Calculated properties

PBEsol on HSE06 geometries gives Co_Zn in ZnO (zinc monoxide) (charge +1, spin 2, about Cs symmetry, nucleus: Zn with 4 O at 1.96 to 2.02 Å, 3.24 Å from the atom with the most spin) (remark: not a gapped ground state in this method) a ⁶⁷Zn quadrupolar coupling constant C_Q of 10.9 MHz and a local spin population from Voronoi analysis of 0.011 electrons.